{"compound": "OsSSb", "space_group": "P2_1/c", "method": "PBEsol", "mean distance from the Os site to its 3 nearest neighbours [Å]": 2.348}